Simulation summary

Q: What does r²SCAN+U give for Fe$_{2}$MnO$_{5}$ (Pnnm)?
A: The formation enthalpy is -1.65 eV atom⁻¹.

Q: What does DFT (r2SCAN) give for ScKSi(001) (P4/nmm)?
A: The ionization potential (IP) is 2.00 eV.

Q: What does Boltzmann equation in r²SCAN+rVV10 give for Al$_{2}$ZnGeSb$_{4}$ (I-4) (temperature: 300)?
A: The direction-averaged lattice thermal conductivity κ$_{L}$ at 300 K from dispersion-corrected r2SCAN is 27.4 W/mK, the lowest directional κ$_{L}$ at 300 K (r2SCAN, phonon BTE) is 25.16 W/mK, the κ$_{ph}$ anisotropy ratio (max/min, 300 K, r2SCAN-BTE) is 1.13, the average frequency-normalised phonon linewidth at 300 K (Boltzmann transport, r2SCAN) is 0.58 % and the fraction of the phonon thermal conductivity carried by interband tunneling at 300 K (r2SCAN BTE) is 0.23 %.

Q: What does DFT (r2SCAN) give for ScSnS3 (R-3)?
A: The net spin moment is 0.00 μB/atom.

Task: estimate the r²SCAN+rVV10 result for Sn$_{2}$Ag$_{3}$Si$_{3}$P$_{6}$(100) (I-43m) (remark: may be polar).
Answer: E$_{surf}$ 1.11 J m⁻²

Task: estimate the DFT (r2SCAN) result for OsSi$_{2}$S$_{2}$ (P2$_{1}$/c).
Answer: formation enthalpy -0.33 eV atom⁻¹

Task: estimate the r²SCAN+rVV10 result for Pt$_{3}$NiGe$_{4}$Te$_{4}$ (R3).
Answer: V/N 20.0 Å^3/atom

Q: What does DFT (r2SCAN) give for Li$_{2}$CoMnV$_{2}$B$_{4}$O$_{12}$ (P2)?
A: The V/N is 9.1 Å^3/atom.

Task: estimate the r²SCAN+rVV10 result for Sc$_{3}$SbTe$_{2}$ (Immm).
Answer: V/N 25.2 Å^3/atom

Q: What does r²SCAN+U give for CuNaF$_{2}$ (R-3m)?
A: The modulus of rigidity (G) is 11 GPa and the modulus of elasticity in tension is 31 GPa.

Task: estimate the DFT (r2SCAN) result for AuBe2 (Fd-3m).
Answer: bulk modulus B 160 GPa

Task: estimate the Boltzmann equation in PET-MAD, on a structure that the potential relaxed and DFT didn't result for BeAlBS4 (I-4) (temperature: 300, grain: 20).
Answer: proportion of lattice thermal conductivity due to interband phonon tunnelling at 300 K (Boltzmann transport, machine-learned interatomic potential) 0.24 %, four-phonon scattering fraction for heat-carrying phonons at 300 K (BTE, MLIP) 3.0 %, MFP below which phonons contribute 50% of κ$_{lat}$ at 300 K (ML potential, BTE) 125.4 nm, aa component of the lattice thermal conductivity tensor at 300 K (phonon Boltzmann equation, ML interatomic potential) 37.37 W/mK, lattice thermal conductivity along the b axis at 300 K from the Boltzmann transport equation with a machine-learning potential 37.37 W/mK and κ$_{L}$,c(300 K) from MLIP + phonon BTE 30.56 W/mK

Q: What does r²SCAN+D4 give for GeSbTe3 (R3m)?
A: The bulk modulus B is 30 GPa.

Task: estimate the DFT (r2SCAN) result for Ti$_{2}$PbBaO$_{6}$ (P3m1).
Answer: V/N 12.7 Å^3/atom

Q: What does DFT (r2SCAN) give for PdTbAs$_{2}$ (P4/nmm) (remark: 4f moments left out)?
A: The net spin moment is 0.00 μB/atom.

Q: What does r²SCAN+rVV10 give for CuBiTe (Pnma)?
A: The ρ$_{calc}$ is 7.50 g cm⁻³, the decomposition energy (negative if stable) is 132 meV per atom, the cohesive energy E$_{c}$ is 3.08 eV atom⁻¹ and the density of states at the Fermi energy is 0.043 per eV per atom.

Task: estimate the DFT (r2SCAN) result for WTaKSi$_{4}$N$_{8}$ (Pmc2$_{1}$).
Answer: ρ$_{calc}$ 5.87 g cm⁻³, decomposition energy (negative if stable) 22 meV per atom and cohesive energy E$_{c}$ 6.07 eV atom⁻¹

Task: estimate the DFT (r2SCAN) result for Zr$_{8}$S$_{13}$Cl (R3).
Answer: ρ$_{calc}$ 4.01 g cm⁻³, decomposition energy (negative if stable) 9 meV per atom, cohesive energy E$_{c}$ 5.72 eV atom⁻¹ and density of states at the Fermi energy 0.36 per eV per atom

Task: estimate the DFT (r2SCAN) result for AlYCaSi$_{2}$ (Pnma).
Answer: formation enthalpy -0.62 eV atom⁻¹

Task: estimate the DFT (r2SCAN) result for PtCoSi(210) (Pnma).
Answer: vacuum work function 4.91 eV

Q: What does r²SCAN+U give for NiBr$_{2}$O$_{6}$ (P2$_{1}$/c)?
A: The formation enthalpy is -0.20 eV atom⁻¹.

Task: estimate the r²SCAN+rVV10 result for GeSb$_{3}$O$_{6}$(012) (P2$_{1}$).
Answer: E$_{surf}$ 0.29 J m⁻²

Task: estimate the r²SCAN+rVV10 result for (PH4)Cl·3HF (P1).
Answer: bulk modulus B 17 GPa

Task: estimate the DD-r²SCANH with spin-orbit coupling result for Ga$_{2}$CuAgSe$_{4}$ (I-4).
Answer: DD-r²SCANH E$_{g}$(min. direct) − E$_{g}$(fundamental) 0.00 eV